First-principles data

According to DFT-r2SCAN, AgMoSi₂ (C2/m) has a volume of 15.2 Å³ per atom.